a-InGaZnO4 obtained at a quenching rate of 3 K ps⁻¹, O atom (bonded to 1 Ga and 3 Zn; 3.75 Å from the defect) at an O vacancy (charge +2; the missing O was bonded to 1 In, 1 Ga and 2 Zn; nearest metals Zn at 2.1 Å, In at 2.2 Å, Zn at 2.3 Å, Ga at 2.6 Å and Ga at 3.6 Å)
functional: HSE06 on r2SCAN geometries
remark: such values missed their lab check; a learned potential made the glass; includes a lasting rearrangement of the glass
quadrupole coupling C_Q of ¹⁷O: 2.15 MHz

M-phase (P21/c) Hf0.5Zr0.5O2 (011) film with 8 layers of metal ions and vacuum on both sides, Hf and Zr in alternate planes, 2×1 cell, bare
functional: r2SCAN on r2SCAN+rVV10 geometries
remark: not checked against measurements
surface energy (mean of both faces): 1.67 J/m²
energy relative to the bulk monoclinic (P21/c) phase: 488.6 meV per cation
magnitude of the difference between its faces' vacuum levels: 0.00 eV

clean TiN(100) vs. a-SiO2 with 4.1 OH/nm², initial uptake of MoO2Br2 after the inhibitor butanethiol (100 Pa; a full layer wherever it stays), precursor at 10 Pa
functional: transition-state theory on optB88-vdW//r2SCAN+rVV10 (no better than guessing on published processes)
remark: r2SCAN+rVV10 missed its lab check on sticking probabilities; first steps on ideal surfaces, not a film's selectivity; one patch of a glass that a learned potential made; the limits are for a further step that takes 1 s or no time; the slab has a lower form; this approach missed its lab check on selectivity; uptake on TiN(100) is rough
lower limit of log10 of the uptake rate on TiN(100) over that on SiO2 (250 °C): -12.1
lower limit of log10 of the uptake rate on TiN(100) over that on SiO2 (400 °C): -9.3
lower limit of log10 of the uptake rate on TiN(100) over that on SiO2 (550 °C): -9.2
upper limit of log10 of the uptake rate on TiN(100) over that on SiO2 (250 °C): -9.2
upper limit of log10 of the uptake rate on TiN(100) over that on SiO2 (400 °C): -7.1
upper limit of log10 of the uptake rate on TiN(100) over that on SiO2 (550 °C): -5.7

the gas-phase dissociation YH2(OH) → YH(OH) + H
functional: ωB97M-V//ωB97X-D3(BJ)
remark: not checked against measurements
bond dissociation energy at 0 K: 3.09 eV

bixbyite indium(III) oxide (Ia-3), O(i)–O(i) center, in its lowest form at each charge
functional: DD-r2SCAN
remark: not checked against measurements
lowest principal value of the elastic dipole (positive if it expands the crystal) (charge 0): 12.8 eV
middle principal value of the elastic dipole (positive if it expands the crystal) (charge 0): 19.3 eV
highest principal value of the elastic dipole (positive if it expands the crystal) (charge 0): 23.0 eV

YPdTl (P-62m), r2SCAN structure
functional: LAK + Boltzmann transport with a constant mean free path
remark: the same calculation in r2SCAN missed its lab check; a component's sign depends on the scattering that is assumed; so anisotropic that a polycrystal's value can lie far from the mean
ordinary weak-field Hall coefficient at 295 K (negative if electron-like) (field along a): -0.553 ×10⁻¹⁰ m³/C
ordinary weak-field Hall coefficient at 295 K (negative if electron-like) (field along c): 11.6 ×10⁻¹⁰ m³/C
ordinary weak-field Hall coefficient at 295 K (negative if electron-like) (averaged over directions): 3.51 ×10⁻¹⁰ m³/C

interstitial C at the (110) twin boundary in MnP-type NiSi, 1.47 solute atoms per nm²
functional: r2SCAN
shortest C-Si distance: 1.84 Å
shortest C-Ni distance: 1.96 Å
Bader charge of the C solute: -2.33 e
expansion normal to the boundary, relative to the clean one: 0.10 Å

aqueous-phase oxidation of Ge(SiH3)(OH)2-SiH3 (a model cluster for SiGe) with H2O2 at the Ge-Si bond, no further explicit waters, etchant at 1 mol/L, one-step oxidation
functional: DLPNO-CCSD(T)/CBS//B3LYP-D4 plus ωB97M-V/SMD solvation
remark: this method missed its lab check; the change with temperature is unreliable; B3LYP-D4 and ωB97M-V disagree, so the saddle may be misplaced; a lower path may exist; ωB97M-V's barriers for Ge and SiGe are far above those from measured etch rates
log10 of the Eyring rate per bond in s⁻¹ (80 °C, 1 mol/L of etchant): -8.3

Mg-substituted wurtzite ZnO (66.7% cation-site substitution), (0001) film at -1% biaxial strain, one quasi-random Mg32Zn16O48 cell, single domain
functional: PBEsol
remark: not checked against measurements
piezoelectric constant e33: 1.41 C/m²
piezoelectric constant e31: -0.68 C/m²
piezoelectric constant e15: -0.48 C/m²
piezoelectric constant e31,f of a clamped film: -1.45 C/m²

Ru–F bond cleavage in adsorbed RuF, leaving Ru* and F*, on RuAl(100) with Al termination
functional: harmonic transition-state theory on RPBE//rev-vdW-DF2
remark: an earlier saddle may be higher
log10 of the forward rate constant in s⁻¹ (200 °C): 11.4
log10 of the forward rate constant in s⁻¹ (300 °C): 11.5
log10 of the forward rate constant in s⁻¹ (400 °C): 11.7
log10 of the backward rate constant in s⁻¹ (300 °C, per site at unit coverages): 5.3

silicon (Fd-3m), ordered C-for-Si substitution (1 per 8 Si sites), neutral Si7C cell of symmetry P-43m, in tension along [111], other stresses relaxed
functional: r2SCAN
true tensile stress (at 1% tensile strain): 2.29 GPa
true tensile stress (at 2.5% tensile strain): 5.58 GPa
true tensile stress (at 5% tensile strain): 10.6 GPa
true tensile stress (at 7.5% tensile strain): 14.8 GPa
true tensile stress (at 10% tensile strain): 18.1 GPa
true tensile stress (at 11.8% tensile strain): 18.9 GPa

amorphous WO3 with 4.1 OH per nm² (a model of tungsten's native oxide), reaction O-H* + MoO2(acac)2 → O-MoO(OH)(acac)2* (MoO2(acac)2 = bis(acetylacetonato)dioxomolybdenum), 1.46 nm² cell, gas at 10 Pa
functional: transition-state theory on HSE06-D3(BJ)//r2SCAN+rVV10
remark: r2SCAN+rVV10 missed its lab check on sticking probabilities; a lower path may exist; one patch of a glass that a learned potential made; with estimated vibrations
log10 of the rate constant of the reaction from the adsorbed state in s⁻¹ (250 °C): 3.1